Simulation summary

Formula, Symmetry, System, Functional, Remark, Result
the reaction Ru(CH2CHCH2)2(cod)* → Ru(CH2CHCH2)(CH2CCH2)(cod)* + H* on Ru(0001) precovered with 10.1 H per nm², -, "1.59 nm² cell, cod: 1,5-cyclooctadiene", harmonic transition-state theory on optB88-vdW//rev-vdW-DF2, "the same calculation in rev-vdW-DF2 missed its lab check on clean surfaces' barriers; the search may have missed a lower arrangement of the layer; may be too fast, as any rise to the separated fragments isn't counted", log10 of the forward rate constant in s⁻¹ at 200 °C 4.3; log10 of the forward rate constant in s⁻¹ at 300 °C 5.8; log10 of the forward rate constant in s⁻¹ at 400 °C 6.8
the reaction SiH3Cl* → SiH2Cl* + H* on Si-terminated tetragonal MoSi2(112) precovered with 1.8 C6H6 per nm², -, 1.65 nm² cell, RPBE//rev-vdW-DF2, DFT didn't follow the whole path; the clean surface's cell may differ in width, "change in apparent activation energy relative to the clean surface, both measured from the gas phase 0.21 eV"
bare Co(0001) slab, -, "C atom (bonded to O and Ru, and to 3 Co of the surface; one of 2 alike) of intact adsorbed tricarbonyl(1,3-cyclohexadiene)ruthenium, adsorbed at a surface density of 1.19 × 10¹⁴ per cm²", r2SCAN+rVV10, -, bond distance R(C–O) 1.23 Å; bond distance R(C–Ru) 2.17 Å; min. C-Co bond length (to surface) 1.93 Å; max. C-Co bond length (adsorbate-substrate) 2.10 Å; height relative to the topmost heavy atom of the surface before adsorption 1.5 Å
PbZrO3, Pbam, "Fe-on-Pb substitution (FePb), site 4g, CN = 4 (O), d_avg = 2.50 Å", r2SCAN meta-GGA, -, nearest-neighbor Fe-O distance (charge state 0) 1.92 Å; displacement of Fe from the lattice site in charge state 0 1.14 Å; nearest-neighbor Fe-O distance (charge state -1) 1.98 Å; displacement of Fe from the lattice site in charge state -1 1.32 Å; nearest-neighbor Fe-O distance (charge state -2) 1.91 Å; displacement of Fe from the lattice site in charge state -2 1.42 Å
W, Im-3m, manganese on a tungsten site at a coherent twin boundary (CTB) on (112), PBEsol on r2SCAN geometries, not checked against measurements; this method finds another magnetic state, "E_seg at the site nearest the fault plane, negative for binding -0.033 eV; minimum segregation energy among sites near the fault, negative if attractive -0.260 eV"
reaction Mo(CH2CHCH2)Cp(CO)2* → Mo(cyclo[CCHCHCHCH])(CH2CHCH2)(CO)2* + H* on Mo(321) precovered with 1.8 (Cp) per nm², -, slab cell with a surface area of 1.67 nm², rev-vdW-DF2, -, C-H bond length in the transition state (breaking bond) 1.52 Å; modulus of the imaginary harmonic frequency of the transition structure on a rigid slab 1196 cm^-1; q_Bader(ads) at the TS -3.58 e; zero-point energy correction to the forward activation energy -0.19 eV
tetragonal (P42/nmc) ZrO2 with Si on 3.12% of the cation sites and Ti on 3.12% of the cation sites, -, "stress-free, one quasi-random Zr30SiTiO64 cell", GGA-PBEsol, the same calculation in r2SCAN+rVV10 missed its lab check, "average low-frequency dielectric constant at constant strain 48.0; lowest principal static dielectric constant at constant strain 21.1; intermediate principal static dielectric constant at constant strain 55.3; largest principal low-frequency dielectric constant, clamped (fixed strain) 67.5"
MgO, -, "Ga-F pair (GaMg–FO), charge +1, spin 1/2, about C4v symmetry, nucleus: Ga with 5 O at 1.94 to 2.15 Å, part of the defect and with the most spin", HSE06 hybrid DFT, this charge is never the stable one; the isotropic part lacks core polarization, isotropic hyperfine parameter a(⁶⁹Ga) 6267 MHz; anisotropic part (A∥ − a_iso)/2 of the ⁶⁹Ga hyperfine interaction 45.8 MHz
perovskite BaTiO3 with 1 Na for Ba and 1 Nb for Ti in 8 formula units, -, "one quasi-random cell, stress-free, space group R3m, pseudocubic axes a ≤ b ≤ c", r2SCAN+rVV10, not checked against measurements; includes local shifts around the defects, mean Ti polar displacement ⟨u_a⟩ 0.100 Å; site-averaged Ti polar displacement δ_b 0.100 Å; average c-axis polar displacement of titanium atoms 0.100 Å
BN, F-43m, "H-Mg pair (H_i–Mg_B), charge -1, spin 1/2, about C3v symmetry, nucleus: Mg with 1 H at 1.67 Å and 4 N at 1.80 to 1.85 Å, part of the defect, 1.67 Å from the atom with the most spin", r2SCAN on HSE06 geometries, this charge is never the stable one, C_Q(²⁵Mg) -11.7 MHz; net spin within the atom's Voronoi cell 0.015 electrons
vacuum-separated Hf0.5Zr0.5O2 (211) slab containing 5 cation planes and constructed from the antipolar orthorhombic structure (space group Pbca), -, "10.0 x 5.2 x 5.1 Å reference cell for hkl, interleaved Hf and Zr planes, top and bottom surfaces each with 3 HF adsorbed per 90 Å² cell", r2SCAN+rVV10, not checked against measurements, "tensile surface stress along the 7.29 Å in-plane lattice vector (compression negative) 2.57 N/m; τ_⊥ (surface stress normal to the 7.29 Å cell edge, tension positive) 2.55 N/m; magnitude of the shear component of the surface stress along the 7.29 Å axis 0.10 N/m"
gaseous SiH2(SMe), -, name: dihydrido(methanethiolato)silicon, binary-encounter-Bethe (BEB) theory on Hartree-Fock orbitals with an ωB97M-V threshold, this method missed its lab check, maximum total EI cross section 10.8 Å²
"breaking of the Si-O bond in a cluster model of SiO2, SiF3-OSi(OH)3, on reaction with F⁻ in the aqueous phase", -, "microsolvated by 2 extra waters, 1 mol/L etchant, associative route", DLPNO-CCSD(T)/CBS//B3LYP-D4 plus ωB97M-V/SMD solvation, "this method missed its lab check; no saddle was found, so a constrained structure stands in for it", "G_rel of the 1st TS (forming Si–F bond, 25 °C, zero at separated reactants) 8.2 kJ mol⁻¹"
adsorbate-free Si(001)-(2×1) strained biaxially by +1.5% in the surface plane, -, "neutral S atom on Si's site, in-plane supercell area 2.44 nm²", r2SCAN+rVV10, "this method missed its lab check; its electronic state is in doubt; may include the trapping of the dopant's carrier; the reference's carrier lies at the surface, so it depends on that one's depth", "segregation energy from the ninth to the top atomic layer, negative if favourable -2.98 eV; E(layer 3, under a dimer row) − E(layer 9) -1.18 eV; segregation energy to the 4th atomic layer from the 9th, between the dimer rows (negative = energetically favored) -0.28 eV; segregation energy from the ninth to the sixth atomic layer, negative if favourable -0.21 eV"
amorphous Ga2O3, -, "Ga atom (neighbours O at 1.85, 1.87 and 1.87 Å; nearest metal Ga at 2.66 Å; 1.19 Å from the defect) with the most spin in its sphere at an O vacancy with one H 3.0 Å away (charge 0; as H on metal; the missing O was bonded to 3 Ga; the metals nearest to the vacant site are Ga at 1.2 Å, Ga at 1.8 Å, Ga at 2.5 Å, Ga at 3.1 Å and Ga at 3.2 Å)", LAK on r2SCAN geometries, not checked against measurements; a learned potential made the glass; the isotropic part lacks core polarization; this form is never the stable one in HSE06, isotropic ⁶⁹Ga hyperfine interaction A_iso 2398 MHz; ⁶⁹Ga hyperfine tensor eigenvalue closest to zero 2310 MHz; ⁶⁹Ga hyperfine coupling A_yy (intermediate-magnitude principal value) 2312 MHz; largest-magnitude ⁶⁹Ga A-tensor principal component 2571 MHz
Nb4N3, I4/mmm, "Ca diffusing by the vacancy mechanism, replacing niobium, with a niobium-site vacancy as its partner", RPBE on r2SCAN geometries, not checked against measurements, solute–vacancy binding enthalpy at 0 K (positive when the pair is bound) 0.05 eV
Nb3B4, Immm, -, RPBE, not checked against measurements, "a-axis ρ₀λ figure of merit in the constant-mean-free-path approximation 8.84 ×10⁻¹⁶ Ω m²; ρ₀λ product along b (constant mean free path approximation) 10.9 ×10⁻¹⁶ Ω m²; ρ₀λ product along c (constant mean free path approximation) 12.5 ×10⁻¹⁶ Ω m²; product of bulk resistivity and electron mean free path, averaged over current directions, with constant mean free path 10.5 ×10⁻¹⁶ Ω m²"
RuAl, Pm-3m, B on Al's site near Al on Ru's site, r2SCAN meta-GGA, -, B offset from the closest perfect-lattice Al site 0.36 Å
NF3 adsorbed on the clean Al(111) surface, -, "molecular adsorption, coverage 0.91 nm⁻²", rev-vdW-DF2, "the same calculation in r2SCAN+rVV10 missed its lab check; at best metastable, as a reacted form is lower in r2SCAN+rVV10", ΔE_ads (negative means binding) -0.13 eV
polar orthorhombic (Pca21) HfO2 with In on 6.25% of the cation sites and compensating vacancies on 1.56% of the O sites, -, "(001) epitaxial film, biaxial strain of +2%, alloy modelled by one Hf30In2O63 SQS, spatially uniform switching by oxygen transit through the metal planes, via Pbcm", r2SCAN meta-GGA, the same calculation in r2SCAN+rVV10 missed its lab check; real films switch at far lower fields, "intrinsic coercive field from the maximum slope of the switching path, forward 20.5 MV/cm; homogeneous-switching coercive field from the path's steepest slope, backward 18.1 MV/cm"
α-quartz SiO2(10-10) with 7.6 vicinal silanols per nm², -, "surface Si atom (bonded to 3 O, and to O of the adsorbate; 1.2 Å below the adsorbate-free surface's top heavy atom) beside adsorbed atomic O, coverage 0.76 per nm²", HSE06 ΔSCF on r2SCAN+rVV10 geometries, "its lab check passed, but had no case like this; at best metastable, as a reacted form is lower; a bond of the surface opens", "Si 2p3/2 binding energy (referenced to the vacuum level of the adsorbate-free surface, calibrated to one measured line) 108.84 eV; Si 2p3/2 CLS relative to the substrate component 0.00 eV"
"SiHCl3(ads) → SiCl3(ads) + H(ads) on Mo3Si(110) (Si termination, C precoverage 8.9 nm⁻²)", -, slab cell with a surface area of 1.35 nm², r2SCAN+rVV10//rev-vdW-DF2, the same calculation in rev-vdW-DF2 missed its lab check on clean surfaces' barriers; the surface itself rearranges; an adsorbed state may be short-lived; may include a further rebuilding of the surface, reverse activation energy relative to the separately adsorbed products 1.77 eV
"lithium- and phosphorus-codoped wurtzite AlN, with 16.7% and 16.7% of cation sites occupied, respectively", -, "0 GPa, Al32Li8P8N48 quasirandom supercell, single configuration", HSE06 on r2SCAN+rVV10 geometries, this method missed its lab check, calculated band gap E_g (counting any defect levels) 1.45 eV
aqueous equilibrium [Mo(H2O)6]³⁺ + C2H4O7P2⁴⁻ ⇌ [Mo(C2H4O7P2)(H2O)4]⁻ + 2 H2O, -, "ligand, in any protonation state: 1-hydroxyethane-1,1-diphosphonate", r2SCAN-D4/SMD//B3LYP-D4 with 12 explicit outer waters, the same calculation in ωB97M-V/SMD missed its lab check; the method's mean absolute error on like measurements is 2.9 log units, log10 K_assoc at T = 25 °C 22.0
formation of the CO⁺/Fe(CO)3(PF3)⁻ ion pair in electron collisions with free Fe(CO)4(PF3) molecules, -, -, ωB97M-V//ωB97X-D3(BJ), not checked against measurements; the double hybrid and the other functionals disagree, thermodynamic threshold energy at 0 K 13.39 eV
the reaction Rh(acac)(cod)* → Rh(acac)* + cod* on Rh(211), -, "acac: acetylacetonate, cod: 1,5-cyclooctadiene", r2SCAN+rVV10//rev-vdW-DF2, this method puts whole depositions too far uphill; the slab's lower magnetic state isn't used, Δ_rE for separately adsorbed species -0.56 eV
WC, P-6m2, "V_W–Cl complex, Cl at W vacancy, 5 W and 5 C neighbours, host C displaced off lattice sites, vacancy formation included, Cl from HCl releasing H2, elemental W reference", r2SCAN+rVV10 on rescaled r2SCAN geometries, not checked against measurements, heat of solution without zero-point correction 9.28 eV; energy of solution corrected for zero-point vibrations using r2SCAN frequencies 9.30 eV
isolated Zr adatom on Re(0001), -, -, transition-state theory on r2SCAN+rVV10, this method missed its lab check on barriers, jump rate per path along the easiest diffusion direction at 25 °C 1.4e+08 s⁻¹; jump rate per path along the easiest diffusion direction at 100 °C 9.6e+08 s⁻¹; jump rate per path along the easiest diffusion direction at 250 °C 8.6e+09 s⁻¹; jump rate per path along the easiest diffusion direction at 400 °C 2.9e+10 s⁻¹
MgAl2O4 spinel, Fd-3m, Zn-on-Al substitution (ZnAl), HSE06 hybrid DFT, a lower state may be missing; not checked against measurements, emission linewidth at 300 K for electron capture by the 0 charge state 0.66 eV
bare (-111) surface of the monoclinic polymorph of ZrO2, -, "ordered monolayer of the carboxylic acid C13H10O2 (R-COOH → RCOO* + H*, R = biphenyl-4-yl, H* on a surface anion), 2.25 molecules/nm², 1 per cell", rev-vdW-DF2, -, "average number of bonds between adsorbate and surface, N_b 2 per molecule; mean d(O_mol–Zr_surf) 2.23 Å"
Si-N bond-breaking reaction in wet etching of silicon nitride by aqueous H3PO4 plus H3O⁺ (cluster model Si(OH)3-NHSiH3), -, "reactants plus 3 explicit H2O, preformed etchant complex conc. 1 M, associative mechanism", ωB97M-V/SMD//B3LYP-D4, this method missed its lab check; the change with temperature is unreliable; ωB97M-V's Si-N barriers are far below those from measured etch rates, maximum Gibbs energy rise from the reactants or any minimum to a later transition state at 80 °C 52.6 kJ mol⁻¹; log10 of the reaction rate per bond in 1/s from the Eyring equation at 80 °C with the preassociated etchant complex at 1 M 5.1; maximum Gibbs energy rise from the reactants or any minimum to a later transition state at 160 °C 70.6 kJ mol⁻¹; log10 of the reaction rate per bond in 1/s from the Eyring equation at 160 °C with the preassociated etchant complex at 1 M 4.4
SiH4 adsorbed on Ir(211) precovered with 12.8 F per nm², -, 1.09 nm² cell, rev-vdW-DF2, "this method missed its lab check on clean surfaces; the layer rearranges into a higher form than its reference, and a lower one may exist; a pose with a barely broken bond is lower; an adsorbed state may be short-lived; it may split as it lands", binding energy to the surface (negative if bound) -0.89 eV